Simulation summary

| Compound | Space group | Case | Functional | Remark | Result |
|---|---|---|---|---|---|
| Al2Pt | #225 | fluorite structure, [100] tension at a constant hydrostatic pressure of 8 GPa, other stress components relaxed, stress and strain relative to the hydrostatic state | r2SCAN meta-GGA | past the first instability in r2SCAN | bond length d of the most stretched Al–Al pair at a tensile strain of 40% 4.061 Å; bond length d of the most stretched Al–Al pair at a tensile strain of 42.5% 4.133 Å; bond length d of the most stretched Al–Al pair at a tensile strain of 45% 4.206 Å; bond length d of the most stretched Al–Al pair at a tensile strain of 47.5% 4.278 Å; bond length d of the most stretched Al–Al pair at a tensile strain of 50% 4.351 Å; bond length d of the most stretched Al–Al pair at a tensile strain of 52.5% 4.423 Å |
| TaAl3 | I4/mmm | D022 structure, in uniaxial strain normal to (100), lateral lattice held | r2SCAN meta-GGA | past the first instability in r2SCAN | bond length d of the most stretched Al–Al pair at a tensile strain of 18% 2.965 Å; bond length d of the most stretched Al–Al pair at a tensile strain of 21% 3.009 Å; bond length d of the most stretched Al–Al pair at a tensile strain of 24% 3.054 Å; bond length d of the most stretched Al–Al pair at a tensile strain of 27% 3.099 Å; bond length d of the most stretched Al–Al pair at a tensile strain of 30% 3.144 Å |